Co(0001) clean surface, reaction F* + H* → HF (ligand's removal by adsorbed hydrogen; following HF → F* + H*), lateral cell area of 0.84 nm² / transition-state theory on r²SCAN+rVV10 (remark: not checked against measurements) / log10 of the rate constant of crossing the barrier in s⁻¹ (100 °C): -9.0 / log10 of the rate constant of crossing the barrier in s⁻¹ (200 °C): -4.1 / log10 of the rate constant of crossing the barrier in s⁻¹ (300 °C): -0.9 / log10 of the rate constant of crossing the barrier in s⁻¹ (400 °C): 1.4
(100) LiF, ligand transfer F* + SiI(CH3)3 → I* + SiF(CH3)3, which hands I to a top Li atom (originally bonded to 5 F), A = 1.18 nm² per surface cell / transition-state theory on rev-vdW-DF2//r²SCAN+rVV10 (remark: r2SCAN+rVV10 missed its lab check on barriers; the products lie above the transition state) / log10 of the rate constant of crossing the barrier in s⁻¹ (from the adsorbed state, 150 °C): -3.2 / log10 of the rate constant of crossing the barrier in s⁻¹ (from the adsorbed state, 250 °C): -0.2 / log10 of the rate constant of crossing the barrier in s⁻¹ (from the adsorbed state, 350 °C): 1.9
wurtzite-phase ZnO(0001) ALD starting surface with 5.6 bridging hydroxyls (OH) per nm², reaction O-H* + AlMe2(OiPr) → O-AlMe(OiPr)* + CH4 (first ligand exchange), lateral cell area of 1.08 nm² / transition-state theory on r²SCAN+rVV10 (remark: this method missed its lab check on barriers; the polar slab has an unscreened field) / log10 of the rate constant of crossing the barrier in s⁻¹ (from an intermediate, 100 °C): -0.2 / log10 of the rate constant of crossing the barrier in s⁻¹ (from an intermediate, 200 °C): 2.5 / log10 of the rate constant of crossing the barrier in s⁻¹ (from an intermediate, 300 °C): 4.3 / log10 of the rate constant of crossing the barrier in s⁻¹ (from an intermediate, 400 °C): 5.5
β-phase Si3N4(0001) with surface group densities of 6.0 nm⁻² (NH2) and 6.0 nm⁻² (NH), reaction N-H* + NiCp2 → N-Ni(C5H5)* + CpH (first ligand exchange), lateral cell area of 1.50 nm² / transition-state theory on r²SCAN+rVV10 (remark: this method missed its lab check on barriers; a second program differs on some of this step's energies) / log10 of the rate constant of crossing the barrier in s⁻¹ (from the adsorbed state, 100 °C): -9.7 / log10 of the rate constant of crossing the barrier in s⁻¹ (from the adsorbed state, 200 °C): -5.0 / log10 of the rate constant of crossing the barrier in s⁻¹ (from the adsorbed state, 300 °C): -1.9 / log10 of the rate constant of crossing the barrier in s⁻¹ (from the adsorbed state, 400 °C): 0.2
bare Al2O3(0001) (α phase), reaction SiH3* → SiH2* + H* (further dissociation; following SiH3(NiPr2) → SiH3* + NiPr2*; the grafted Si is bonded to one O of the surface), lateral cell area of 1.37 nm² / transition-state theory on RPBE//r²SCAN+rVV10 (remark: not checked against measurements) / log10 of the rate constant of crossing the barrier in s⁻¹ (100 °C): 8.0 / log10 of the rate constant of crossing the barrier in s⁻¹ (200 °C): 8.9 / log10 of the rate constant of crossing the barrier in s⁻¹ (300 °C): 9.4 / log10 of the rate constant of crossing the barrier in s⁻¹ (400 °C): 9.8
(101) face of α-cristobalite (SiO2) bearing 4.9 single silanols (≡Si–OH) per square nanometre, reaction O-GeCl3* + H2O → O-GeCl2(OH)* + HCl (co-reactant's ligand exchange; following O-H* + GeCl4 → O-GeCl3* + HCl; the grafted Ge is bonded to one O of the surface), lateral cell size 1.63 nm² / transition-state theory on RPBE//r²SCAN+rVV10 (remark: r2SCAN+rVV10 missed its lab check on barriers) / log10 of the rate constant of crossing the barrier in s⁻¹ (from the adsorbed state, 300 °C): 1.6 / log10 of the rate constant of crossing the barrier in s⁻¹ (from the adsorbed state, 400 °C): 3.0
a-HfO2 at a surface coverage of 6.7 OH/nm², reaction O-AlCl2* + H2O → O-AlCl(OH)* + HCl (co-reactant's ligand exchange; following O-H* + AlCl3 → O-AlCl2* + HCl; the grafted Al is bonded to one O and one OH of the surface), lateral cell size 1.19 nm² / transition-state theory on HSE06-D3(BJ)//r²SCAN+rVV10 (remark: r2SCAN+rVV10 missed its lab check on barriers; a lower path may exist; one patch of a glass that a learned potential made; the barrier may be largely the molecule's release from another site; the products lie above the transition state) / log10 of the rate constant of crossing the barrier in s⁻¹ (from the adsorbed state, 300 °C): 3.8 / log10 of the rate constant of crossing the barrier in s⁻¹ (from the adsorbed state, 400 °C): 5.2
otherwise clean (110)-oriented InAs surface, reaction H* + H* → H2(g) (recombinative desorption) at two top atoms that face each other across a trough (In-H and As-H), lateral cell area of 1.57 nm² / transition-state theory on HSE06-D3(BJ)//r²SCAN+rVV10 (remark: r2SCAN+rVV10 missed its lab check on barriers) / log10 of the rate constant of crossing the barrier in s⁻¹ (400 °C): 8.1 / log10 of the rate constant of crossing the barrier in s⁻¹ (550 °C): 8.9 / log10 of the rate constant of crossing the barrier in s⁻¹ (700 °C): 9.5
Pt(111) clean surface, reaction OMe* → H2C=O* + H* (ligand's decomposition on a metal; following MeOH → OMe* + H), lateral cell area of 1.07 nm² / transition-state theory on r²SCAN+rVV10 (remark: its electronic state is in doubt) / log10 of the rate constant of crossing the barrier in s⁻¹ (100 °C): 11.7 / log10 of the rate constant of crossing the barrier in s⁻¹ (200 °C): 12.0
β-phase PbF2(111), ligand transfer F* + Si(CH3)4 → CH3* + SiF(CH3)3, which hands CH3 to a top Pb atom (originally bonded to 7 F), A = 1.35 nm² per surface cell / transition-state theory on ωB97M-V//r²SCAN+rVV10 (remark: r2SCAN+rVV10 missed its lab check on barriers; a lower path may exist; a surface atom is also pulled from its site) / log10 of the rate constant of crossing the barrier in s⁻¹ (from the adsorbed state, 150 °C): -9.9 / log10 of the rate constant of crossing the barrier in s⁻¹ (from the adsorbed state, 250 °C): -5.7 / log10 of the rate constant of crossing the barrier in s⁻¹ (from the adsorbed state, 350 °C): -2.9
clean Si(001)-2×1, reaction GeH3Cl(g) → GeH3* + Cl* (dissociative adsorption; the two halves go to facing atoms of two dimer rows) at whichever two nearby dimer atoms give the lowest path (bare Si and bare Si), 2.36 nm² cell / transition-state theory on HSE06-D3(BJ)//r²SCAN+rVV10 (remark: r2SCAN+rVV10 missed its lab check on barriers; a state with two lone dangling bonds may have a lower, spin-polarized form; the saddle may be that of another motion) / log10 of the rate constant of crossing the barrier in s⁻¹ (from the adsorbed state, 400 °C): 11.1 / log10 of the rate constant of crossing the barrier in s⁻¹ (from the adsorbed state, 600 °C): 11.3 / log10 of the rate constant of crossing the barrier in s⁻¹ (from the adsorbed state, 800 °C): 11.4 / log10 of the rate constant of crossing the barrier in s⁻¹ (from the adsorbed state, 1000 °C): 11.5
H-covered Si0.25Ge0.75(001)-2×1, strained to the lattice of Si (−3.0%), reaction H* + H* → H2(g) (recombinative desorption) at neighbouring atoms of two dimers in one row (Si-H and Si-H), 2.36 nm² cell / transition-state theory on HSE06-D3(BJ)//r²SCAN+rVV10 (remark: r2SCAN+rVV10 missed its lab check on barriers; one random arrangement of the alloy) / log10 of the rate constant of crossing the barrier in s⁻¹ (300 °C): -6.0 / log10 of the rate constant of crossing the barrier in s⁻¹ (400 °C): -2.9 / log10 of the rate constant of crossing the barrier in s⁻¹ (500 °C): -0.6
Ta(110) with 7.3 F per nm² on its terrace, etch step *TaF2 + *F → TaF3(g) (the Ta is an adatom, and takes F from the terrace), 1.23 nm² cell / transition-state theory on rev-vdW-DF2//r²SCAN+rVV10 (remark: not checked against measurements; the products lie above the transition state) / log10 of the rate constant of crossing the barrier in s⁻¹ (25 °C): -2.6 / log10 of the rate constant of crossing the barrier in s⁻¹ (250 °C): 4.2 / log10 of the rate constant of crossing the barrier in s⁻¹ (600 °C): 7.8
GaN(0001) with 75 % F coverage relative to top-layer Ga, ligand transfer F* + SiCl2(CH3)2 → Cl* + SiFCl(CH3)2, which hands Cl to a top Ga atom (originally bonded to 3 N and 3 F), A = 1.40 nm² per surface cell / transition-state theory on rev-vdW-DF2//r²SCAN+rVV10 (remark: r2SCAN+rVV10 missed its lab check on barriers; a higher saddle may lie on the way; other bonds change too; the polar slab has an unscreened field; the products lie above the transition state) / log10 of the rate constant of crossing the barrier in s⁻¹ (from the adsorbed state, 150 °C): 9.0 / log10 of the rate constant of crossing the barrier in s⁻¹ (from the adsorbed state, 250 °C): 9.7 / log10 of the rate constant of crossing the barrier in s⁻¹ (from the adsorbed state, 350 °C): 10.2
Ge(110) with a monolayer of H (one on each outermost Ge atom), etch step (*Ge)(*GeH)Ge(OH)2 + H2O(g) + NH3(g) → (*Ge)Ge(OH)3 + *GeH2 + NH3(g) (H2O breaking the Ge-Ge chain bond, with NH3 as the proton's relay; once the site has reacted with 1 H2O), 1.36 nm² slab model / transition-state theory on RPBE//r²SCAN+rVV10 (remark: r2SCAN+rVV10 missed its lab check on barriers) / log10 of the rate constant of crossing the barrier in s⁻¹ (from the adsorbed state, 25 °C): -18.3 / log10 of the rate constant of crossing the barrier in s⁻¹ (from the adsorbed state, 250 °C): -5.3
bare GaP(110), etch step *GaF2 + HF(g) → *GaF2-F + H (on 1 P), where F is shared with Ga (HF splitting its H-F bond; once the site has reacted with 2 HF), 1.25 nm² cell / transition-state theory on r²SCAN+rVV10 (remark: not checked against measurements; a barrierless path may exist) / log10 of the rate constant of crossing the barrier in s⁻¹ (from an intermediate, 25 °C): 3.4 / log10 of the rate constant of crossing the barrier in s⁻¹ (from an intermediate, 250 °C): 7.3 / log10 of the rate constant of crossing the barrier in s⁻¹ (from an intermediate, 600 °C): 9.3